Simulation summary

* α-cristobalite SiO2(101) with 4.9 single silanols per nm², surface O atom (bonded to Si, and to Mg of the adsorbate; accepting an H bond from N; level with the adsorbate-free surface's top heavy atom; one of 2 alike) beside reacted bis(N,N'-diisopropylacetamidinato)magnesium (turned into C16H36MgN4 (with H2 from the slab, on O)), coverage 0.61 per nm²: PBEsol ΔSCF on r2SCAN+rVV10 geometries (remark: its lab check passed, but had no case like this; other products may be lower) O 1s core ionization energy (relative to the vacuum level of the surface with no adsorbate, calibrated using one experimental peak) 536.17 eV, ΔBE(O 1s) vs. the substrate peak -1.77 eV
* amorphous HfO2 with 6.7 OH per nm², surface O atom (bonded to 3 Hf, and to Hf of the adsorbate; 3.6 Å below the adsorbate-free surface's top heavy atom; one of 2 alike) beside intact adsorbed Hf(OMe)4, coverage 0.84 per nm²: PBEsol ΔSCF on r2SCAN+rVV10 geometries (remark: its lab check passed, but had no case like this; one small patch, and a learned potential made the glass) O 1s core ionization energy (relative to the vacuum level of the surface with no adsorbate, calibrated using one experimental peak) 534.87 eV, ΔBE(O 1s) vs. the substrate peak 0.36 eV